First-principles data

bare Mo(110), surface Mo atom (bonded to H and 10 Mo, and to C and Hf of the adsorbate; 0.1 Å above the adsorbate-free surface's top heavy atom; one of 2 alike) beside reacted HfCp2Cl2 (split into C10H9ClHf (on Mo), H (on Mo) and Cl (on Mo)), coverage 0.89 per nm²
functional: r2SCAN+rVV10
remark: other products may be lower
bond length Mo-H: 2.04 Å
shortest bond length Mo-Mo: 2.67 Å
longest bond length Mo-Mo: 3.19 Å
bond length Mo-C (to the adsorbate): 2.47 Å
bond length Mo-Hf (to the adsorbate): 2.98 Å

AlOs [Pm-3m]
functional: PBEsol + defect scattering theory
remark: not checked against measurements; spin-orbit coupling would change it
residual resistivity per at.% of excess Al (dilute limit, with Al on Os's site as the compensating defect): 7.69 μΩ cm

NH2/NH-terminated amorphous Si3N4 (4.3 NH2/nm², 4.3 NH/nm²), HfI4 adsorbed on a full inhibitor layer of acetylacetone (enol) (bound by Hacac + NH2* → C5H7O2* + NH3; 3.4 per nm²), less one molecule per cell,, slab cell with a surface area of 1.16 nm²
functional: transition-state theory on r2SCAN+rVV10
remark: not checked against measurements; one patch of a glass that a learned potential made; the slab has a lower form; with estimated vibrations
Arrhenius activation energy of molecular desorption (250 °C): 1.62 eV
log10 of the prefactor of molecular desorption in s⁻¹ (250 °C): 18.2
log10 of the rate constant of molecular desorption in s⁻¹ (150 °C): -1.1
log10 of the rate constant of molecular desorption in s⁻¹ (250 °C): 2.6
log10 of the rate constant of molecular desorption in s⁻¹ (350 °C): 5.1

Ir (iridium), V_Ir-mediated Ag_Ir diffusion, path: the lowest for long-range travel
functional: DFT-PBEsol
migration barrier: 2.81 eV